Calculated properties

formula, symmetry, system, functional, remark, only stable charge [e]
o-HfO₂, "Pca2₁, No. 29", interstitial lithium atom (Liᵢ), r²SCAN with HSE06 band edges, the carriers may be the host's own; a lower state may be missing; a further charge may be stable, 1
α-Ge, -, interstitial platinum atom (Ptᵢ), DD-RSH-CAM, a lower state may be missing; a further charge may be stable; this method missed its lab check, 0.00
ordered Ge₀.₂₅Si₀.₇₅, "P4̄m2, No. 115", "titanium on the silicon site (TiSi), an ordered alloy, on the 2g site with 2 Si + 2 Ge neighbours at a mean 2.38 Å", r²SCAN with HSE06 band edges, this method missed its lab check, 0.00
zinc-blende InP, -, gallium on the indium site (GaIn), r²SCAN+rVV10 with HSE06 band edges, -, 0.00